Relaxed structures from a DFT study of Ir on Mg's site in MgZn7Se8 (F-43m)

They can include metastable forms and reference structures, such as a clean host or a free molecule. Learned potentials proposed many of the starting structures, and made any amorphous part.

A periodic cell (IrMg7Se64Zn56, charge +1, atomic moments summing to 1.6 μB), relaxed in r2SCAN:
128
Lattice="-11.4043 0 11.4043 0 11.4043 11.4043 -11.4043 11.4043 0" pbc="T T T"
Ir -11.401 11.4 0.003
Zn -5.724 8.554 2.847
Zn -14.206 11.43 2.849
Zn -5.678 2.845 2.851
Zn -0.056 2.903 2.9
Zn -8.52 5.671 2.866
Zn -2.877 5.725 2.863
Zn -11.327 8.503 2.903
Zn -8.592 11.389 2.856
Se -4.278 4.276 4.278
Se -7.125 7.121 4.28
Se -9.966 9.968 4.316
Se -12.831 12.836 4.309
Zn -8.523 2.861 5.68
Zn -2.882 2.863 5.724
Mg -11.396 5.697 5.703
Zn -5.703 5.701 5.701
Zn -8.525 8.539 5.731
Zn -2.878 8.536 5.676
Zn -14.252 8.553 5.715
Zn -11.403 11.404 5.732
Zn -8.543 14.248 5.715
Mg -11.408 17.103 5.705
Se -7.126 4.277 7.125
Se -4.281 7.121 7.122
Se -12.839 9.978 7.143
Se -9.97 12.826 7.143
Se -9.944 7.158 7.167
Se -7.139 9.945 7.173
Se -15.672 12.857 7.168
Se -12.867 15.64 7.161
Zn -11.348 2.899 8.512
Zn -8.525 5.725 8.543
Zn -2.885 5.673 8.534
Zn -0.078 8.498 8.504
Zn -5.727 2.848 8.553
Zn -14.258 5.708 8.561
Zn -17.124 8.563 8.567
Zn -11.402 8.555 8.559
Zn -5.682 8.553 8.558
Zn -14.271 11.412 8.561
Zn -8.54 11.397 8.563
Zn -5.68 14.242 8.569
Zn -11.409 14.252 8.558
Zn -8.548 17.098 8.563
Se -9.939 9.941 9.95
Se -12.869 12.859 9.948
Se -15.672 15.634 9.946
Se -9.974 4.305 9.974
Se -12.839 7.135 9.984
Se -7.139 7.164 9.953
Se -15.698 9.982 9.986
Se -4.24 9.98 9.986
Se -18.574 12.822 9.99
Se -7.11 12.819 9.989
Se -9.969 15.665 9.982
Se -12.843 18.484 9.968
Zn -14.216 2.854 11.43
Zn -8.594 2.857 11.387
Zn -11.405 5.729 11.408
Zn -14.271 8.559 11.413
Zn -8.541 8.556 11.402
Zn -17.125 11.405 11.407
Mg -11.405 11.4 11.406
Zn -5.684 11.399 11.408
Zn -14.269 14.249 11.398
Zn -8.54 14.246 11.413
Mg -17.105 17.103 11.418
Zn -11.404 17.076 11.404
Zn -14.218 19.949 11.374
Zn -8.59 19.954 11.44
Se -12.834 4.304 12.84
Se -9.97 7.134 12.834
Se -18.568 9.985 12.828
Se -7.112 9.977 12.83
Se -15.696 12.823 12.827
Se -4.235 12.816 12.824
Se -12.838 15.665 12.831
Se -9.967 18.486 12.843
Se -12.717 21.351 12.829
Se -15.669 7.163 12.861
Se -12.869 9.942 12.865
Se -21.467 12.842 12.856
Se -9.939 12.857 12.865
Se -18.593 15.629 12.859
Se -7.135 15.632 12.861
Se -15.618 18.583 12.858
Zn -8.552 5.709 14.258
Zn -11.409 8.554 14.255
Zn -14.269 11.397 14.25
Zn -8.541 11.408 14.253
Zn -17.121 14.247 14.251
Zn -11.401 14.249 14.252
Zn -14.254 17.097 14.254
Zn -17.094 19.962 14.251
Se -12.863 7.156 15.647
Se -15.668 9.942 15.639
Se -18.588 12.851 15.634
Se -7.137 12.854 15.642
Se -9.941 15.638 15.647
Se -12.864 18.566 15.648
Se -15.61 21.355 15.625
Se -9.97 9.974 15.673
Se -12.838 12.824 15.672
Se -21.339 15.646 15.657
Se -15.689 15.673 15.677
Se -18.521 18.537 15.682
Zn -8.557 8.554 17.103
Mg -17.104 11.413 17.108
Zn -11.408 11.399 17.082
Zn -14.259 14.248 17.103
Zn -17.104 17.103 17.113
Mg -17.106 22.791 17.108
Se -12.842 9.965 18.5
Se -9.978 12.834 18.503
Se -18.518 15.671 18.548
Se -15.693 18.539 18.544
Se -15.622 12.85 18.585
Se -12.871 15.648 18.566
Se -21.346 18.562 18.572
Se -18.603 21.358 18.594
Zn -14.218 11.384 19.957
Zn -8.602 11.434 19.965
Se -12.747 12.837 21.365
Se -15.618 15.626 21.364
Se -18.595 18.586 21.365
Se -21.498 21.35 21.384
Mg -17.107 17.104 22.796

A periodic cell (IrMg7Se64Zn56, charge +3), relaxed in r2SCAN:
128
Lattice="-11.4043 0 11.4043 0 11.4043 11.4043 -11.4043 11.4043 0" pbc="T T T"
Zn -2.899 2.903 0.105
Zn -8.498 8.504 0.094
Zn -2.904 0.103 2.906
Zn -5.728 2.875 2.873
Zn -0.1 2.904 2.901
Zn -8.532 5.681 2.871
Zn -2.873 5.732 2.874
Zn -11.307 8.505 2.901
Zn -5.676 8.534 2.873
Zn -8.503 11.309 2.898
Se -4.274 4.274 4.276
Se -7.127 7.127 4.276
Se -9.98 9.982 4.297
Se -12.824 12.825 4.3
Zn -8.53 2.875 5.676
Zn -2.871 2.875 5.728
Zn -5.701 5.705 5.702
Zn -8.531 8.534 5.726
Zn -2.872 8.533 5.677
Zn -14.239 8.561 5.721
Mg -17.103 11.404 5.702
Zn -8.556 14.245 5.718
Mg -11.398 17.101 5.702
Zn -11.4 11.405 5.751
Se -7.127 4.274 7.129
Se -4.274 7.127 7.129
Se -12.828 9.976 7.139
Se -9.973 12.832 7.139
Se -9.954 7.162 7.16
Se -7.16 9.955 7.161
Se -15.644 12.852 7.162
Se -12.851 15.646 7.163
Zn -8.495 0.101 8.498
Zn -11.298 2.902 8.506
Zn -5.674 2.875 8.531
Zn -8.529 5.732 8.53
Zn -2.87 5.68 8.533
Zn -5.727 8.534 8.531
Zn -0.092 8.503 8.5
Zn -2.896 11.307 8.507
Zn -14.241 5.72 8.561
Zn -17.081 8.561 8.564
Zn -11.393 8.563 8.561
Zn -14.243 11.413 8.562
Zn -8.558 11.398 8.561
Zn -11.409 14.248 8.562
Zn -5.713 14.246 8.56
Zn -8.558 17.09 8.563
Se -9.943 9.947 9.947
Se -12.857 12.861 9.949
Se -9.978 4.301 9.983
Se -12.829 7.139 9.977
Se -7.158 7.161 9.957
Se -15.667 9.977 9.978
Se -4.297 9.98 9.982
Se -18.505 12.825 9.983
Se -7.136 12.833 9.975
Se -15.643 15.646 9.955
Se -9.974 15.671 9.977
Se -12.823 18.511 9.983
Zn -8.5 2.904 11.302
Zn -2.901 8.504 11.307
Zn -11.402 5.755 11.405
Zn -14.245 8.562 11.413
Zn -8.559 8.564 11.397
Zn -17.055 11.405 11.406
Mg -11.402 11.401 11.406
Zn -5.75 11.405 11.402
Zn -14.243 14.249 11.397
Zn -8.56 14.248 11.411
Mg -17.105 17.102 11.406
Zn -11.402 17.06 11.404
Mg -5.697 17.101 11.401
Ir -11.397 22.779 11.407
Se -12.825 4.301 12.828
Se -9.974 7.138 12.833
Se -18.508 9.981 12.827
Se -7.135 9.976 12.832
Se -21.454 12.767 12.754
Se -15.667 12.831 12.833
Se -4.299 12.825 12.827
Se -12.829 15.67 12.832
Se -9.981 18.512 12.825
Se -12.783 21.441 12.78
Se -15.647 7.161 12.853
Se -12.86 9.946 12.864
Se -9.946 12.861 12.86
Se -18.589 15.617 12.87
Se -7.162 15.647 12.854
Se -15.62 18.588 12.869
Zn -8.559 5.721 14.245
Zn -11.41 8.562 14.249
Zn -5.717 8.563 14.244
Zn -14.246 11.397 14.249
Zn -8.56 11.413 14.246
Zn -17.086 14.246 14.25
Zn -11.394 14.248 14.246
Zn -14.241 17.091 14.247
Se -12.85 7.16 15.65
Se -15.646 9.955 15.648
Se -18.59 12.866 15.619
Se -7.16 12.852 15.648
Se -21.339 15.618 15.619
Se -9.953 15.647 15.646
Se -12.863 18.588 15.624
Se -15.619 21.34 15.624
Se -9.975 9.977 15.671
Se -12.83 12.832 15.67
Se -15.677 15.68 15.682
Se -18.528 18.531 15.68
Zn -8.56 8.563 17.086
Mg -17.103 11.412 17.108
Zn -11.405 11.405 17.057
Zn -14.244 14.248 17.092
Zn -17.103 17.109 17.106
Mg -11.405 17.102 17.109
Se -12.824 9.98 18.511
Se -9.979 12.824 18.509
Se -18.527 15.68 18.532
Se -15.675 18.53 18.532
Se -15.614 12.867 18.595
Se -12.865 15.616 18.596
Se -21.339 18.588 18.588
Se -18.585 21.34 18.59
Se -15.614 15.617 21.344
Se -18.584 18.588 21.345
Se -21.427 21.439 21.43
Se -12.75 12.76 21.464

A periodic cell (IrMg7Se64Zn56, charge -1, atomic moments summing to 1.6 μB), relaxed in r2SCAN:
128
Lattice="-11.4043 0 11.4043 0 11.4043 11.4043 -11.4043 11.4043 0" pbc="T T T"
Zn -5.686 2.853 2.834
Zn -8.552 5.719 2.836
Zn -11.389 8.524 2.881
Se -4.271 4.281 4.272
Se -7.125 7.135 4.272
Se -9.975 9.988 4.268
Se -12.823 12.831 4.263
Zn -8.552 2.854 5.699
Zn -2.833 2.854 5.685
Mg -11.405 5.68 5.725
Zn -5.697 5.711 5.697
Zn -8.554 8.574 5.689
Mg -17.129 11.402 5.726
Zn -11.41 11.403 5.686
Se -7.121 4.284 7.122
Se -4.271 7.135 7.126
Se -12.834 9.975 7.128
Se -9.981 12.829 7.125
Se -9.94 7.168 7.151
Se -7.157 9.952 7.158
Se -15.64 12.87 7.15
Se -12.858 15.652 7.157
Zn -11.405 8.552 8.548
Zn -14.259 11.407 8.549
Zn -8.55 11.411 8.55
Zn -11.411 2.827 8.584
Zn -5.697 2.855 8.551
Zn -8.552 5.712 8.553
Zn -2.835 5.72 8.552
Zn -5.688 8.575 8.555
Zn -11.401 14.262 8.551
Se -7.149 7.169 9.941
Se -9.943 9.945 9.944
Se -12.862 12.864 9.947
Se -15.64 15.658 9.939
Se -9.967 4.29 9.97
Se -12.83 7.128 9.977
Se -15.682 9.98 9.977
Se -4.265 9.987 9.978
Se -18.522 12.841 9.969
Se -7.124 12.829 9.982
Se -9.982 15.686 9.983
Se -12.823 18.541 9.975
Zn -11.401 5.691 11.403
Zn -2.875 8.528 11.397
Zn -14.258 8.554 11.402
Zn -8.547 8.552 11.406
Zn -17.122 11.411 11.404
Mg -11.403 11.403 11.405
Zn -5.686 11.403 11.411
Zn -19.991 14.226 11.414
Zn -14.259 14.264 11.407
Zn -8.551 14.262 11.402
Mg -17.128 17.084 11.406
Zn -11.412 17.127 11.412
Ir -11.618 22.649 11.605
Se -21.425 12.793 12.735
Se -12.825 4.271 12.828
Se -9.975 7.128 12.832
Se -18.542 9.984 12.828
Se -7.127 9.975 12.836
Se -15.682 12.835 12.833
Se -4.261 12.83 12.825
Se -12.836 15.684 12.838
Se -9.972 18.539 12.824
Se -15.65 7.161 12.863
Se -12.863 9.947 12.865
Se -9.946 12.865 12.864
Se -18.58 15.635 12.868
Se -7.156 15.651 12.859
Se -15.683 18.533 12.874
Se -12.975 21.199 12.987
Zn -14.244 5.701 14.245
Zn -17.113 8.57 14.244
Zn -20.015 11.449 14.188
Zn -22.77 14.204 14.187
Zn -11.402 8.554 14.259
Zn -14.258 11.412 14.259
Zn -8.549 11.407 14.26
Zn -17.12 14.259 14.263
Zn -11.406 14.264 14.26
Zn -19.959 17.097 14.262
Zn -14.269 17.109 14.271
Zn -17.11 19.948 14.269
Zn -14.265 22.804 14.266
Se -18.582 12.855 15.637
Se -7.149 12.87 15.642
Se -21.359 15.631 15.636
Se -9.938 15.657 15.642
Se -12.861 7.161 15.652
Se -15.648 9.948 15.65
Se -9.976 9.98 15.684
Se -12.83 12.835 15.685
Se -15.689 15.67 15.692
Se -18.544 18.526 15.693
Se -12.873 18.532 15.685
Se -15.676 21.342 15.678
Zn -14.243 8.57 17.115
Mg -17.103 11.421 17.106
Zn -11.403 11.411 17.125
Zn -19.955 14.259 17.097
Zn -14.26 14.257 17.124
Mg -22.793 17.109 17.106
Zn -17.112 17.104 17.114
Zn -14.267 19.948 17.111
Zn -19.962 19.958 17.123
Se -12.825 9.984 18.546
Se -9.967 12.84 18.526
Se -18.538 15.676 18.541
Se -15.689 18.525 18.547
Se -15.634 12.854 18.585
Se -12.866 15.637 18.58
Se -21.361 18.58 18.585
Se -18.587 21.35 18.589
Zn -14.185 11.45 20.017
Zn -17.095 14.258 19.958
Zn -19.958 17.122 19.96
Zn -14.259 17.096 19.961
Zn -22.768 20.03 20.019
Zn -17.121 19.957 19.962
Zn -20.004 22.798 20.007
Se -12.734 12.803 21.419
Se -15.634 15.631 21.362
Se -18.582 18.579 21.362
Se -21.444 21.482 21.448
Zn -14.185 14.206 22.772
Mg -17.104 17.109 22.795
Zn -20.015 20.029 22.771

A periodic cell (IrMg7Se64Zn56, charge -2, atomic moments summing to 0.8 μB), relaxed in r2SCAN:
128
Lattice="-11.4043 0 11.4043 0 11.4043 11.4043 -11.4043 11.4043 0" pbc="T T T"
Zn -2.109 0.621 2.006
Zn -5.698 2.848 2.861
Zn -11.313 8.38 2.933
Se -4.272 4.29 4.275
Se -7.119 7.122 4.283
Se -9.959 9.951 4.28
Se -12.807 12.871 4.252
Zn -11.422 11.401 5.644
Zn -2.849 2.828 5.672
Mg -11.392 5.666 5.736
Zn -5.694 5.703 5.714
Zn -8.541 8.563 5.713
Se -7.121 4.27 7.137
Se -4.267 7.132 7.138
Se -12.836 9.979 7.105
Se -15.661 12.849 7.141
Se -9.979 12.823 7.104
Se -12.865 15.634 7.144
Se -9.93 7.156 7.17
Se -7.135 9.943 7.176
Zn -11.409 8.57 8.53
Zn -14.254 11.407 8.527
Zn -8.548 11.418 8.539
Zn -11.398 14.252 8.535
Zn -14.245 17.09 8.549
Zn -11.402 2.86 8.554
Zn -8.54 5.7 8.577
Zn -5.654 8.583 8.592
Zn -17.12 14.213 8.557
Se -9.94 9.953 9.937
Se -12.86 12.863 9.94
Se -15.659 15.631 9.937
Se -12.815 18.494 9.947
Se -9.967 4.283 9.985
Se -12.829 7.142 9.965
Se -7.137 7.167 9.952
Se -15.686 9.983 9.966
Se -4.21 9.975 10.011
Se -18.561 12.814 9.984
Se -7.118 12.83 9.964
Se -9.971 15.674 9.96
Zn -11.409 5.702 11.4
Zn -14.264 8.559 11.391
Zn -8.531 8.572 11.407
Zn -17.132 11.401 11.399
Mg -11.4 11.408 11.4
Zn -5.665 11.406 11.4
Zn -20.051 14.166 11.448
Zn -14.259 14.257 11.404
Zn -8.542 14.259 11.389
Mg -17.125 17.071 11.424
Zn -11.404 17.104 11.401
Zn -14.19 19.908 11.442
Ir -0.513 11.408 11.654
Se -12.826 4.295 12.829
Se -9.972 7.144 12.822
Se -18.558 9.98 12.823
Se -7.11 9.983 12.832
Se -21.514 12.757 12.77
Se -15.691 12.829 12.831
Se -4.318 12.917 12.773
Se -12.836 15.675 12.836
Se -9.917 18.46 12.817
Se -15.656 7.172 12.861
Se -12.864 9.95 12.859
Se -9.94 12.867 12.856
Se -18.607 15.61 12.858
Se -7.147 15.638 12.854
Se -15.683 18.53 12.875
Se -12.843 21.035 13.055
Zn -14.242 5.709 14.243
Zn -17.127 8.572 14.245
Zn -20.048 11.437 14.181
Zn -8.529 11.412 14.25
Zn -22.738 14.255 14.239
Zn -8.528 5.725 14.251
Zn -11.396 8.561 14.259
Zn -14.261 11.412 14.257
Zn -17.136 14.255 14.262
Zn -11.403 14.261 14.257
Zn -14.271 17.118 14.27
Zn -8.526 17.076 14.255
Zn -17.03 20.019 14.323
Se -18.597 12.846 15.631
Se -21.328 15.689 15.649
Se -15.572 21.441 15.559
Se -12.863 7.176 15.656
Se -15.655 9.952 15.652
Se -9.973 9.989 15.679
Se -12.836 12.836 15.685
Se -7.143 12.851 15.663
Se -9.929 15.628 15.66
Se -15.705 15.669 15.686
Se -12.883 18.491 15.729
Se -18.528 18.554 15.676
Zn -14.332 20.026 17.023
Zn -14.246 8.579 17.127
Mg -17.111 11.426 17.109
Zn -11.405 11.41 17.125
Zn -8.54 14.223 17.122
Zn -19.955 14.267 17.092
Zn -14.276 14.264 17.119
Mg -22.803 17.121 17.118
Zn -17.117 17.13 17.105
Zn -19.948 19.963 17.12
Mg -17.077 22.717 17.076
Se -9.974 12.823 18.544
Se -18.545 15.69 18.528
Se -15.698 18.566 18.512
Se -12.824 9.989 18.556
Se -15.639 12.857 18.587
Se -12.884 15.65 18.572
Se -21.363 18.594 18.58
Se -18.613 21.376 18.599
Zn -17.103 14.276 19.943
Zn -14.273 17.15 19.919
Zn -17.137 19.966 19.939
Zn -14.172 11.465 20.038
Zn -19.959 17.136 19.951
Zn -22.761 20.029 20.039
Zn -20.075 22.738 20.066
Se -15.689 15.728 21.309
Se -12.803 12.945 21.388
Se -18.61 18.614 21.353
Se -21.56 21.498 21.528
Zn -14.275 14.318 22.735
Mg -17.146 17.151 22.796
Zn -20.071 20.047 22.762

A periodic cell (IrMg7Se64Zn56, atomic moments summing to 2.3 μB), relaxed in r2SCAN:
128
Lattice="-11.4043 0 11.4043 0 11.4043 11.4043 -11.4043 11.4043 0" pbc="T T T"
Zn -2.841 2.836 0.009
Zn -8.568 8.563 0.008
Zn -2.846 -0.001 2.846
Zn -0.009 2.836 2.839
Zn -11.406 8.558 2.847
Zn -8.569 11.396 2.841
Zn -2.854 5.7 2.853
Zn -5.706 8.553 2.853
Se -4.278 4.272 4.278
Se -7.131 7.125 4.278
Se -9.984 9.975 4.274
Se -12.831 12.824 4.273
Zn -2.852 2.849 5.703
Zn -5.705 5.7 5.705
Zn -14.26 8.549 5.709
Zn -8.556 8.554 5.703
Zn -2.854 8.552 5.705
Zn -11.407 11.402 5.704
Mg -5.704 11.408 5.704
Zn -8.559 14.251 5.705
Mg -11.402 17.101 5.704
Se -7.131 4.272 7.131
Se -4.278 7.125 7.131
Se -12.831 9.976 7.131
Se -9.983 12.824 7.133
Se -9.946 7.159 7.162
Se -7.164 9.941 7.164
Se -15.65 12.862 7.163
Se -12.869 15.643 7.165
Zn -8.567 0.004 8.566
Zn -11.4 2.838 8.567
Zn -5.708 2.847 8.557
Zn -14.257 5.7 8.556
Zn -8.557 5.7 8.557
Zn -2.853 5.702 8.556
Zn -17.109 8.553 8.557
Zn -11.406 8.551 8.556
Zn -5.703 8.554 8.556
Zn -0.008 8.564 8.567
Zn -14.258 11.403 8.556
Zn -8.555 11.402 8.555
Zn -2.842 11.397 8.568
Zn -11.409 14.254 8.555
Zn -5.706 14.252 8.557
Zn -8.559 17.103 8.558
Se -7.162 7.159 9.947
Se -9.945 9.942 9.945
Se -12.865 12.861 9.947
Se -15.648 15.643 9.944
Se -9.983 4.269 9.983
Se -12.831 7.126 9.982
Se -15.682 9.976 9.982
Se -4.274 9.975 9.984
Se -18.54 12.823 9.983
Se -7.132 12.824 9.983
Se -9.983 15.674 9.983
Se -12.832 18.534 9.983
Zn -8.568 2.839 11.4
Zn -11.408 5.7 11.407
Zn -14.258 8.553 11.407
Zn -8.556 8.551 11.406
Zn -2.847 8.558 11.406
Zn -17.11 11.402 11.407
Mg -11.406 11.4 11.406
Zn -5.704 11.402 11.406
Zn -14.258 14.253 11.406
Zn -8.555 14.254 11.408
Mg -17.11 17.1 11.411
Zn -11.408 17.105 11.407
Mg -5.704 17.101 11.401
Ir -11.409 22.799 11.409
Se -12.831 4.269 12.831
Se -9.983 7.127 12.831
Se -18.54 9.976 12.831
Se -7.131 9.976 12.832
Se -21.386 12.825 12.829
Se -15.682 12.825 12.831
Se -4.274 12.823 12.832
Se -12.832 15.675 12.832
Se -9.984 18.533 12.832
Se -12.837 21.374 12.837
Se -15.65 7.16 12.865
Se -12.868 9.941 12.867
Se -9.947 12.861 12.865
Se -18.577 15.636 12.87
Se -7.165 15.643 12.868
Se -15.647 18.566 12.872
Zn -8.558 5.7 14.255
Zn -5.711 8.549 14.259
Zn -11.408 8.553 14.257
Zn -14.257 11.402 14.257
Zn -8.556 11.403 14.258
Zn -17.11 14.252 14.256
Zn -11.406 14.253 14.258
Zn -5.703 14.253 14.256
Zn -14.26 17.1 14.26
Zn -8.556 17.106 14.256
Se -12.865 7.159 15.65
Se -15.648 9.942 15.648
Se -18.576 12.863 15.641
Se -7.162 12.862 15.649
Se -21.348 15.636 15.64
Se -9.944 15.644 15.648
Se -12.871 18.566 15.647
Se -15.646 21.339 15.645
Se -9.983 9.976 15.681
Se -12.831 12.825 15.682
Se -15.686 15.675 15.686
Se -18.538 18.525 15.686
Zn -8.558 8.553 17.108
Zn -11.408 11.402 17.109
Zn -14.257 14.252 17.109
Zn -8.557 14.252 17.11
Zn -17.111 17.103 17.11
Mg -11.411 17.1 17.11
Mg -17.11 22.801 17.11
Se -12.831 9.976 18.539
Se -9.983 12.824 18.539
Se -18.536 15.677 18.534
Se -15.686 18.525 18.536
Se -15.641 12.864 18.576
Se -12.871 15.636 18.577
Se -21.349 18.57 18.574
Se -18.577 21.341 18.576
Se -15.64 15.635 21.347
Se -18.574 18.57 21.349
Se -12.829 12.826 21.386
Se -21.384 21.38 21.384

A periodic cell (IrMg7Se64Zn56, charge +2, atomic moments summing to 0.8 μB), relaxed in r2SCAN:
128
Lattice="-11.4043 0 11.4043 0 11.4043 11.4043 -11.4043 11.4043 0" pbc="T T T"
Zn -2.866 2.894 0.043
Zn -8.56 8.535 0.082
Zn -2.856 0.048 2.878
Zn -5.69 2.846 2.854
Zn -0.094 2.862 2.868
Zn -8.524 5.673 2.869
Zn -2.863 5.725 2.865
Zn -11.313 8.48 2.929
Zn -5.686 8.546 2.862
Zn -8.56 11.322 2.874
Se -4.265 4.27 4.273
Se -7.119 7.125 4.279
Se -9.971 9.96 4.32
Se -12.828 12.816 4.305
Zn -8.524 2.866 5.679
Zn -2.866 2.865 5.727
Mg -11.395 5.703 5.701
Zn -5.687 5.708 5.699
Zn -8.52 8.536 5.736
Zn -2.861 8.543 5.683
Zn -14.252 8.557 5.727
Zn -11.397 11.398 5.743
Zn -8.565 14.245 5.707
Mg -11.398 17.1 5.703
Se -7.12 4.278 7.128
Se -4.265 7.131 7.133
Se -12.833 9.976 7.14
Se -9.972 12.826 7.141
Se -9.944 7.159 7.168
Se -7.142 9.951 7.174
Se -15.651 12.853 7.165
Se -12.854 15.644 7.167
Zn -8.564 0.075 8.54
Zn -11.338 2.935 8.479
Zn -5.688 2.866 8.542
Zn -8.523 5.729 8.543
Zn -2.866 5.683 8.543
Zn -0.087 8.538 8.543
Zn -2.876 11.366 8.509
Zn -14.262 5.732 8.56
Zn -17.12 8.573 8.576
Zn -11.392 8.565 8.556
Zn -5.687 8.557 8.556
Zn -14.25 11.413 8.562
Zn -8.549 11.4 8.56
Zn -11.407 14.246 8.561
Zn -5.717 14.252 8.556
Zn -8.565 17.099 8.565
Se -9.939 9.949 9.945
Se -12.859 12.859 9.949
Se -9.986 4.305 9.974
Se -12.833 7.146 9.974
Se -7.141 7.168 9.957
Se -15.681 9.984 9.98
Se -4.25 9.992 9.993
Se -18.536 12.827 9.985
Se -7.123 12.825 9.981
Se -15.649 15.644 9.956
Se -9.973 15.663 9.981
Se -12.826 18.506 9.995
Zn -8.569 2.866 11.332
Zn -11.403 5.754 11.402
Zn -2.852 8.532 11.362
Zn -14.252 8.569 11.41
Zn -8.545 8.568 11.394
Zn -17.088 11.408 11.406
Mg -11.4 11.402 11.403
Zn -5.713 11.407 11.403
Ir -0.087 11.414 11.386
Zn -14.25 14.247 11.398
Zn -8.55 14.245 11.411
Mg -17.11 17.097 11.416
Zn -11.4 17.062 11.411
Mg -5.71 17.112 11.401
Se -12.824 4.297 12.819
Se -9.969 7.146 12.828
Se -18.529 9.978 12.832
Se -7.12 9.981 12.828
Se -21.468 12.728 12.774
Se -15.68 12.83 12.829
Se -4.251 12.816 12.816
Se -12.834 15.665 12.835
Se -9.976 18.491 12.844
Se -12.714 21.375 12.849
Se -15.646 7.165 12.854
Se -12.86 9.951 12.861
Se -9.943 12.859 12.86
Se -18.613 15.612 12.858
Se -7.146 15.631 12.86
Se -15.622 18.585 12.87
Zn -8.568 5.711 14.248
Zn -11.407 8.567 14.248
Zn -5.717 8.556 14.25
Zn -14.251 11.404 14.247
Zn -8.549 11.414 14.244
Zn -17.119 14.239 14.24
Zn -11.395 14.248 14.248
Zn -14.253 17.084 14.252
Se -12.848 7.163 15.647
Se -15.645 9.955 15.646
Se -18.61 12.856 15.613
Se -7.144 12.85 15.643
Se -21.358 15.609 15.611
Se -9.944 15.64 15.647
Se -12.878 18.568 15.645
Se -15.621 21.339 15.625
Se -9.972 9.984 15.67
Se -12.834 12.835 15.67
Se -15.704 15.676 15.67
Se -18.544 18.532 15.681
Zn -8.571 8.563 17.102
Mg -17.116 11.414 17.094
Zn -11.402 11.412 17.068
Zn -14.261 14.254 17.084
Zn -17.115 17.109 17.108
Mg -17.107 22.796 17.113
Se -12.826 9.989 18.516
Se -9.985 12.842 18.509
Se -18.545 15.681 18.531
Se -15.705 18.545 18.539
Se -15.641 12.874 18.571
Se -12.89 15.657 18.56
Se -21.359 18.595 18.6
Se -18.611 21.355 18.6
Se -15.637 15.637 21.339
Se -12.78 12.851 21.351
Se -18.608 18.596 21.36
Se -21.459 21.44 21.47

A periodic cell (IrMg3Se32Zn28, charge -1, atomic moments summing to 1.6 μB), relaxed in r2SCAN:
64
Lattice="0 11.4043 0 -11.4043 0 0 0 0 11.4043" pbc="T T T"
Ir -0.329 11.26 0.301
Se -4.259 1.468 1.338
Se -10.047 1.381 1.399
Se -7.177 4.159 1.436
Se -1.414 4.256 1.395
Se -9.932 7.09 1.378
Se -4.291 7.098 1.441
Se -7.117 9.965 1.407
Se -1.585 9.621 1.563
Zn -2.083 0.576 2.047
Zn -5.683 2.805 2.847
Zn -8.505 5.684 2.813
Zn -2.844 5.676 2.818
Zn -8.585 11.393 2.789
Zn -11.314 2.883 2.853
Zn -11.338 8.434 2.879
Zn -5.628 8.599 2.897
Se -4.157 10.027 4.131
Se -7.164 1.413 4.222
Se -1.367 1.459 4.232
Se -7.107 7.121 4.244
Se -4.273 4.249 4.256
Se -9.899 4.282 4.252
Se -1.467 7.097 4.268
Se -9.964 9.942 4.251
Zn -2.928 8.597 5.603
Mg -5.663 11.307 5.638
Zn -8.548 2.813 5.678
Zn -2.868 2.797 5.668
Zn -5.708 5.68 5.678
Mg -0.006 5.669 5.742
Zn -8.536 8.522 5.693
Zn -0.006 11.369 5.664
Se -9.974 1.391 7.099
Se -4.247 1.409 7.143
Se -7.133 4.256 7.107
Se -4.272 7.118 7.084
Se -1.43 9.958 7.093
Se -1.453 4.152 7.157
Se -9.956 7.173 7.173
Se -7.169 9.933 7.152
Zn -5.707 2.813 8.522
Zn -8.572 5.678 8.54
Zn -2.835 5.677 8.473
Zn -5.713 8.52 8.522
Zn -0.006 2.746 8.586
Zn -11.376 8.63 8.589
Zn -8.594 11.356 8.57
Zn -2.81 11.389 8.559
Se -4.278 4.283 9.872
Se -1.4 7.083 9.903
Se -7.201 7.169 9.931
Se -4.267 9.94 9.944
Se -7.122 1.389 9.951
Se -1.428 1.383 10.025
Se -9.976 4.228 9.956
Se -10.061 10.092 10.041
Zn -2.875 2.894 11.292
Zn -2.891 8.428 11.313
Zn -8.599 2.749 11.391
Zn -11.4 5.672 11.375
Mg -5.766 5.671 11.385
Zn -8.605 8.632 11.358
Zn -5.681 11.369 11.385

A periodic cell (IrMg3Se32Zn28, charge +3), relaxed in HSE06:
64
Lattice="0 11.4043 0 -11.4043 0 0 0 0 11.4043" pbc="T T T"
Mg -5.7 5.709 0.009
Zn -0.009 5.697 0.001
Zn -5.715 11.403 0.001
Zn -2.918 2.904 0.103
Zn -8.506 8.491 0.105
Se -1.328 10.081 1.322
Se -10.051 1.358 1.374
Se -4.305 1.424 1.422
Se -1.43 4.292 1.423
Se -9.986 7.105 1.423
Se -7.118 9.979 1.424
Se -7.185 4.225 1.45
Se -4.216 7.193 1.45
Zn -2.904 0.109 2.895
Zn -5.717 2.865 2.866
Zn -0.108 2.903 2.91
Zn -8.544 5.692 2.865
Zn -2.871 5.71 2.864
Zn -11.298 8.504 2.899
Zn -5.698 8.539 2.864
Zn -8.504 11.299 2.913
Se -7.186 1.455 4.226
Se -9.954 4.222 4.226
Se -1.458 7.193 4.211
Se -4.217 9.953 4.21
Se -1.429 1.424 4.297
Se -4.282 4.279 4.275
Se -7.131 7.129 4.275
Se -9.986 9.981 4.298
Zn -8.552 2.856 5.706
Zn -2.872 2.866 5.71
Zn -5.711 5.7 5.704
Mg -0.017 5.709 5.694
Zn -8.544 8.538 5.711
Zn -2.872 8.539 5.693
Mg -5.7 11.393 5.695
Zn -0.009 11.402 5.706
Se -9.99 1.421 7.115
Se -7.135 4.276 7.127
Se -4.282 7.128 7.124
Se -1.431 9.98 7.111
Se -4.232 1.456 7.181
Se -1.457 4.225 7.179
Se -9.955 7.178 7.181
Se -7.185 9.953 7.179
Zn -8.513 0.088 8.505
Zn -11.322 2.898 8.505
Zn -5.712 2.858 8.545
Zn -8.553 5.698 8.547
Zn -2.873 5.693 8.537
Zn -5.718 8.537 8.538
Zn -0.109 8.493 8.5
Zn -2.918 11.3 8.499
Se -4.232 4.223 9.948
Se -7.187 7.178 9.949
Se -7.122 1.421 9.982
Se -1.378 1.356 10.047
Se -9.99 4.288 9.982
Se -1.429 7.106 9.979
Se -10.053 10.031 10.047
Se -4.305 9.982 9.979
Zn -8.512 2.899 11.315
Zn -2.904 8.508 11.294
Ir -11.382 0.027 11.379
